We ran LDA on a sheet of SnPtSSe3 in Cm, no. 8 (2 layers) (remark: doubtful) and found that its EA is 5.3 eV. When F replacing O (4-fold site) in barium uranium copper oxide (Ba2UCuO6) in I4/m, no. 87 (1 in 18) is calculated with PBEsol, the unit-cell parameter a is 5.756 Å, the c lattice constant is 8.884 Å, the mean dopant-site bond length (CN = 2) is 2.218 Å and the relative change in mean atomic volume is 1.146 %. We ran r2SCAN+D4 on a neutral Cu vacancy (next to 10 Cu and 2 Si) in Cu5Si in P-62m (36-atom cell, Si-rich) and found that its defect formation enthalpy ΔHf is 0.9 eV. When zirconium platinum silicide (ZrPtSi2) in Cmcm, no. 63 is calculated with LDA, the electronic DOS in a window of about ±0.4 eV centered on the Fermi energy is 0.257 states/eV per atom. We ran MACE-MPA-0 (machine-learned potential) on the (010) surface of Cu3GeO4 in Pmn21 (10.9 Å film) and found that its surface energy γ is 0.3 J/m². We ran LAK on Ta replacing Ge in GeCu2O4 in Fddd, no. 70 (1 in 4) (remark: not the ground state; doubtful: it includes the strain energy of another functional's geometry) and found that its substitution energy E_sub is -4.0 eV. When the In2HfCl2Br4(001) surface in C2/m, no. 12 (11.9 Å film) is calculated with PBEsol, the EA is 3.7 eV. We ran HSE12s on the (100) face of magnesium tin iron fluoride (MgSnFeF6) in C2, no. 5 (7.9 Å film) and found that its net spin moment is 0.4 Bohr magnetons per atom. When sodium lithium beryllium arsenide (NaLiBe2As2) in P-3m1, no. 164 is calculated with PBEsol, the heat of formation is -0.4 eV atom⁻¹. We ran HSE06+BSE on a sheet of Pb2GeBr6 in P-31m, no. 162 (1 layer) and found that its exciton binding energy (lowest direct state) is 1.042 eV and its energy of the first bright exciton is 2.965 eV. When Ru replacing Ir in intermetallic MgIrZn2 in I4/mmm, no. 139 (1 in 9) is calculated with r2SCAN+rVV10+SOC (remark: doubtful: it includes the strain energy of another functional's geometry), the substitution energy E_sub is 0.8 eV. When the (001) face of titanium tantalum oxide (TiTaO4) in P2/c, no. 13 (10.0 Å film) is calculated with v2-sregTM, the VBM depth below vacuum is 3.8 eV.